{"formula": "(2×1)-reconstructed Si(100) carrying one H on every dimer atom", "case": "etch step (*Ge)(*Si)(*SiH)SiH + HCl(g) → (*Si)(*SiH)SiHCl + *GeH (HCl breaking the Si-Ge back bond; Ge in place of one of the site's Si neighbours), lateral cell area of 1.18 nm²", "xc": "rev-vdW-DF2//r²SCAN+rVV10", "remark": "r2SCAN+rVV10 missed its lab check on barriers; a lower path may exist", "activation barrier (from the adsorbed state) [eV]": 1.26, "transition-state energy (relative to the separated reactants) [eV]": 1.08, "reverse barrier [eV]": 1.13, "overall barrier (largest rise from any state to a later one) [eV]": 1.26}
{"formula": "BCl3* dissociation to BCl2* + Cl* at the (0001) surface of ruthenium", "xc": "rev-vdW-DF2", "remark": "this method missed its lab check", "activation barrier from the adsorbed reactant [eV]": 0.03, "energy of the transition state relative to the gas-phase reactant [eV]": -1.63}
{"formula": "the aqueous reaction CH3C(O)OOH + Si(GeH3)2(SiH3)(SiH2OH) → CH3COOH + Si(GeH3)2(SiH3)(OSiH2OH)", "case": "undissociated molecules at 1 mol/L in pure water, no explicit solvent", "xc": "PBE0-D3(BJ)/SMD//B3LYP-D4", "remark": "checked against only a few measurements", "Gibbs energy of reaction at 25 °C [kJ/mol]": -475.4}
{"formula": "Al(CH3CH(CH2)CH3)2Cl adsorbed on the Al-terminated Al3Ti(110) surface", "xc": "optB88-vdW//rev-vdW-DF2", "remark": "the same calculation in rev-vdW-DF2 missed its lab check; some starts fell apart, so it may be short-lived", "adsorption energy (negative if bound) [eV]": -1.49, "formation energy (against Al(s), CH4(g), HCl(g) and H2(g)) [eV]": 2.28}
{"formula": "silicon nitride", "case": "recoil event initiated on the nitrogen sublattice, single run in a 182-atom β-Si3N4 supercell at 0 K, 29.7 eV primary knock-on atom not on a threefold axis, with 3 Si nearest neighbours, launched along [-0.5 1 -0.5 -0.02], 62° from head-on with one of them, on a line missing the N atom 4.8 Å ahead by 0.0 Å", "xc": "r²SCAN molecular dynamics", "kinetic energy of the struck atom (at 2.78 fs) [eV]": 26.40, "kinetic energy of the struck atom (at 3.91 fs) [eV]": 24.31, "kinetic energy of the struck atom (at 5.08 fs) [eV]": 22.20, "kinetic energy of the struck atom (at 8.23 fs) [eV]": 16.00, "kinetic energy of the struck atom (at 11.88 fs) [eV]": 10.64, "kinetic energy of the struck atom (at 17.47 fs) [eV]": 2.60}
{"formula": "alpha-cristobalite SiO2 (101) surface, single silanol coverage 4.9 /nm²", "case": "reaction O-SiMe3* + ZrCl4 → O-ZrCl3* + SiMe3Cl (inhibitor's displacement; following O-H* + SiMe3(NMe2) → O-SiMe3* + HNMe2; the grafted Si is bonded to one O of the surface), 1.63 nm² slab cell", "xc": "transition-state theory on rev-vdW-DF2//r²SCAN+rVV10", "remark": "not checked against measurements; a higher saddle may lie on the way", "log10 of the rate constant of crossing the barrier in s⁻¹ (from the adsorbed state, 300 °C)": -3.6, "log10 of the rate constant of crossing the barrier in s⁻¹ (from the adsorbed state, 400 °C)": -1.5}
{"formula": "one N atom on free-standing pristine hexagonal bilayer SiO2", "case": "where it lands", "xc": "RPBE-D3(0) on r²SCAN+rVV10 geometries", "net spin moment [μB]": 3}
{"formula": "gallium nitride", "sg": "#186", "case": "wurtzite, equibiaxial tensile strain in the (11-20) plane, out-of-plane stress relaxed", "xc": "PBEsol", "remark": "not checked against measurements; in r2SCAN an instability sets in before the peak", "ideal biaxial strength (first peak of the true stress) [GPa]": 33.4, "engineering biaxial strain at the peak stress [%]": 16}
{"formula": "4% biaxially tensile-strained free-standing ML 2H-MoS2 containing one Mo_S defect", "xc": "r²SCAN+rVV10", "most stable charge with Fermi level in mid gap [e]": 0.00}
{"formula": "monoclinic gallium oxide", "case": "Va_{Ga}, Ga site, CN = 4 (O), d_avg = 1.84 Å, M = 2 μB (q = +1), 1 μB (q = 0)", "xc": "DD-r²SCAN", "remark": "the same atoms are lower as another defect; one charge is never the lowest (negative U); such values missed their lab check", "relaxation energy (charge +1, from the geometry of charge 0) [eV]": 1.42, "Huang Rhys factor (charge +1, from the geometry of charge 0)": 40, "effective phonon energy (charge +1, along the +1/0 configuration coordinate) [meV]": 31, "relaxation energy (charge 0, from the geometry of charge +1) [eV]": 1.45, "Huang Rhys factor (charge 0, from the geometry of charge +1)": 40, "effective phonon energy (charge 0, along the +1/0 configuration coordinate) [meV]": 32}
{"formula": "hydroxylated wurtzite ZnO(0001) (5.6 bridging OH/nm²)", "case": "surface Zn atom (bonded to 4 O; 1.3 Å below the adsorbate-free surface's top heavy atom; one of 2 alike) beside reacted HF (split into F (on Zn) and H (on O)), at a coverage of 0.92/nm²", "xc": "r²SCAN ΔSCF on r²SCAN+rVV10 geometries", "remark": "its lab check passed, but had no case like this; the slab has an unscreened polarization field; other products may be lower", "final-state (screening) part of the Zn 2p3/2 shift (relative to the substrate's own line) [eV]": 0.25}
{"formula": "bare (110) face of tungsten", "case": "MoO2Cl2 adsorbed, surface cell area 1.13 nm², p = 10 Pa", "xc": "transition-state theory on r²SCAN+rVV10", "remark": "the adsorbed molecule has a nearly broken bond", "log10 of the equilibrium fractional coverage by the intact molecule, ignoring reactions (250 °C)": 0.0}
{"formula": "Al(111) with 0.9 I per nm² on its terrace", "case": "etch step *AlI + *I → AlI2(g) (the Al is an adatom, and takes I from the terrace), 1.10 nm² cell", "xc": "rev-vdW-DF2//r²SCAN+rVV10", "remark": "not checked against measurements; the open-shell product is less sure; the saddle may be that of another motion", "overall barrier (largest rise from any state to a later one, desorption included) [eV]": 2.38}
{"formula": "Al substituting for Si at the Σ5 (210)[001] symmetric tilt grain boundary in fluorite NiSi2", "case": "one solute atom per 1.30 nm²", "xc": "PBEsol", "remark": "not checked against measurements; the cut leaves faces that lie above the crystal's plain ones", "Rice-Wang change in the work of separation per solute atom (negative if embrittling) (solute at its most stable site on either fracture surface) [eV]": 0.29}
{"formula": "N dangling bond (backed by two Ga and one Al) with added H near the interface of SiO2 on the polar faces of Al0.25Ga0.75N", "case": "1.1 Å deep in Al0.25Ga0.75N, interface 2, N-face (000-1) Al0.25Ga0.75N/SiO2", "xc": "r2SCAN", "remark": "one site in one model; this method missed its lab check", "N-H bond length (charge state 0) [Å]": 1.026, "harmonic N-H stretch wavenumber (charge state 0) [cm-1]": 3363, "anharmonic N-H stretch wavenumber (charge state 0) [cm-1]": 3208, "harmonic N-D stretch wavenumber (charge state 0) [cm-1]": 2457, "anharmonic N-D stretch wavenumber (charge state 0) [cm-1]": 2374}
{"formula": "near-interface Al_Zn plus H in an a-Al2O3/a-InGaZn4O7 stack", "case": "at a depth of 2.3 Å in amorphous InGaZn4O7 from interface 1", "xc": "r2SCAN", "remark": "one site in one model; this method missed its lab check", "O-H bond length (charge state +2) [Å]": 0.967, "harmonic O-H stretch wavenumber (charge state +2) [cm-1]": 3719, "anharmonic O-H stretch wavenumber (charge state +2) [cm-1]": 3539, "harmonic O-D stretch wavenumber (charge state +2) [cm-1]": 2708, "anharmonic O-D stretch wavenumber (charge state +2) [cm-1]": 2612}
{"formula": "fluorinated monoclinic HfO2(-111), with 18.3 F per nm²", "case": "ligand transfer F* + BCl3 → Cl* + BFCl2, which hands Cl to a top Hf atom (originally bonded to 5 F and 3 O; already with 2 Cl in place of as many F; already 2.8 Å from its original site), 1.31 nm² cell", "xc": "HSE06-D3(BJ)//r²SCAN+rVV10", "remark": "r2SCAN+rVV10 missed its lab check on barriers; a higher saddle may lie on the way; other bonds change too; the saddle covers only a later part of the step; the starting surface has a lower form; the surface is metastable, as it has a lower form", "transition-state energy (relative to the separated reactants) [eV]": -0.48}
{"formula": "dihafnium silicide", "sg": "#140", "case": "Hf substituting for Si and paired with an Si self-interstitial, minimum-energy arrangement from the configurations searched", "xc": "r²SCAN + dilute-defect thermodynamics", "remark": "not checked against measurements", "effective (Arrhenius) formation energy at 300 °C (stoichiometric crystal) [eV]": 7.77, "effective (Arrhenius) formation energy at 300 °C (0.2 at.% excess Hf) [eV]": 6.46, "effective (Arrhenius) formation energy at 300 °C (0.2 at.% excess Si) [eV]": 8.67}
{"formula": "the gas-phase dissociative electron attachment e⁻ + AlH(NH2)2 → AlH(NH2)⁻ + NH2", "xc": "PBE0-D3(BJ)//ωB97X-D3(BJ)", "remark": "not checked against measurements", "thermochemical threshold energy at 0 K [eV]": 3.52}
{"formula": "CuAu-I ordered In0.5Ga0.5As", "sg": "#115", "case": "Sb_{Ga}, +2 charge state, (001) monolayer superlattice of In and Ga planes approximating the largely random alloy", "xc": "r2SCAN", "Bader charge of As (mean over 4 atoms 2.6 Å from the defect's centre) [e]": -0.57, "Bader charge of Ga (mean over 4 atoms 4.2 Å from the defect's centre) [e]": 0.68, "Bader charge of In (mean over 4 atoms 4.2 Å from the defect's centre) [e]": 0.71, "Bader charge of In (mean over 3 atoms 4.3 Å from the defect's centre) [e]": 0.71}
{"formula": "gas-phase reaction ZnCl2(NCMe) → ZnCl2 + MeCN", "case": "NCMe: acetonitrile", "xc": "a collision-limit estimate on r²SCAN-D4//PBE0-D3(BJ)", "remark": "not checked against measurements", "log10 of an upper bound on the high-pressure rate constant in s⁻¹ (200 °C)": 8.1, "log10 of an upper bound on the high-pressure rate constant in s⁻¹ (300 °C)": 9.4, "log10 of an upper bound on the high-pressure rate constant in s⁻¹ (400 °C)": 10.2}
{"formula": "gas-phase dissociation GeCl(OMe) → GeCl + OCH3", "xc": "CCSD(T)//ωB97X-D3(BJ)", "remark": "not checked against measurements", "bond dissociation energy at 0 K [eV]": 4.00}
{"formula": "AB-type thermal ALD process for Mo on Mo(110) (A = Mo((CH3)3CN)2(N(CH3)2)2, B = SiH(CH3)3)", "case": "doses: 10 Pa for 2 s then 100 Pa for 10 s, with 5 s purges", "xc": "a mean-field microkinetic model on RPBE//rev-vdW-DF2 (worse than guessing on published processes)", "remark": "this model missed its lab check; the model has no sink for the precursor's carbon, so any that stays limits growth; saturation is unsure, as dense layers rebuild the surface; no growth of Mo, with solid Mo2C favoured; that may be false, as this functional puts deposition too far uphill", "net Mo growth per cycle (100 °C) [atoms/nm²]": 0.00}
{"formula": "SrHgPb", "sg": "#186", "case": "structure optimized with r2SCAN", "xc": "LAK + Boltzmann transport with a constant relaxation time", "remark": "the same calculation in r2SCAN missed its lab check on Hall coefficients for a constant mean free path", "ordinary weak-field Hall coefficient at 295 K (negative if electron-like) (field along a) [×10⁻¹⁰ m³/C]": -38.0, "ordinary weak-field Hall coefficient at 295 K (negative if electron-like) (field along c) [×10⁻¹⁰ m³/C]": -112, "ordinary weak-field Hall coefficient at 295 K (negative if electron-like) (averaged over directions) [×10⁻¹⁰ m³/C]": -62.5}
{"formula": "BPSG dielectric containing three boron and two phosphorus atoms per 14 silicon atoms (represented by Si28B6P4O75)", "case": "one HF molecule, at the migration bottleneck of one glass model, inside a ring with 8 Si, 2 B and 10 O members, centred 2.28 Å from the nearest atom before gas insertion, tightest contact 1.49 Å from guest H to host O", "xc": "r²SCAN+rVV10", "remark": "the glass is a bond-switching model; for the intact gas, which may also react with the glass", "length of the hop over the barrier [Å]": 4.3, "largest net move of an atom of the glass in the hop over the barrier [Å]": 0.3, "barrier of that single hop from its shallower side (at coarser settings) [eV]": 0.40, "barrier of that single hop from its deeper side (at coarser settings) [eV]": 0.57}
{"formula": "isolated neutral Mo–Te atom pair", "case": "lowest-energy state found, with respect to the isolated atoms", "xc": "scalar-relativistic PBE0", "remark": "not checked against measurements", "interaction energy (0.35 Å apart) [eV]": 8486.0, "interaction energy (0.4 Å apart) [eV]": 5828.8, "interaction energy (0.45 Å apart) [eV]": 4190.1, "interaction energy (0.5 Å apart) [eV]": 3116.1, "interaction energy (0.6 Å apart) [eV]": 1793.0, "interaction energy (0.7 Å apart) [eV]": 1036.9}
{"formula": "[Ni(C2H3O3)(H2O)4]⁺(aq)", "case": "octahedral, triplet, ligand bound by 1 alcohol OH and 1 carboxyl O, protonated at coordinated alcohol O; ligand, in any protonation state: glycolate", "xc": "ωB97M-V/SMD//B3LYP-D4 with no outer waters", "HOMO energy [eV]": -10.109, "LUMO energy (may be a diffuse state) [eV]": 0.475, "continuum solvation energy [kJ/mol]": -429.0, "dipole moment (about the center of mass) [D]": 18.27}
{"formula": "near-interface N_O plus F in an a-Al2O3/a-InGaZnO4 stack", "case": "at a depth of 0.2 Å in amorphous InGaZnO4 from interface 1", "xc": "HSE06", "remark": "one site in one model", "net spin moment (charge state -1) [μB]": 1, "largest Hirshfeld spin of one atom, on N (charge state -1) [μB]": 0.73}
{"formula": "the reaction Al(CH3CH(CH2)CH3)3I* → Al(CH3CH(CH2)CH3)2I* + CH3CH(CH2)CH3* on Al-terminated θ-CuAl2(001)", "xc": "r²SCAN+rVV10//rev-vdW-DF2", "remark": "this method puts whole depositions too far uphill", "reaction energy (each species adsorbed separately) [eV]": -0.47}
{"formula": "Ce-doped m-ZrO2 (P21/c), 6.25 cat% Ce", "case": "coherent with the (001) plane of the polar phase at -2% biaxial strain, in its own most stable orientation, one SQS supercell (Zr30Ce2O64)", "xc": "PBEsol", "remark": "not checked against measurements", "mean static permittivity (at fixed strain)": 20.5, "static permittivity normal to the film (at fixed strain, with its long axis along the film's normal and its twofold axis in the film's plane)": 17.4, "mean optical permittivity": 5.47, "lowest principal static permittivity (at fixed strain)": 17.2, "middle principal static permittivity (at fixed strain)": 21.4, "highest principal static permittivity (at fixed strain)": 22.7}
{"formula": "gaseous RhCl2(OH)⁻", "case": "doublet, anion of: dichloro(hydroxo)rhodium", "xc": "PBE0-D3(BJ)//ωB97X-D3(BJ)", "electronic energy of the quartet relative to the doublet [eV]": 0.32}
{"formula": "an adlayer of NO on Si-terminated tetragonal WSi2(112)", "case": "1.24 nm² cell", "xc": "RPBE//rev-vdW-DF2", "remark": "not checked against measurements", "mean adsorption energy per adsorbate (negative if bound) (0.8 per nm²) [eV]": -1.87}